Compound, Space group, Method, Remark, Mixing energy relative to Nb₂C and Ti₂C in the P3̄m1 structure [meV per atom]
TiNbC, "Cm, no. 8", mBEEF, doubtful: the cell and its end members may not have kept one structure, -4.436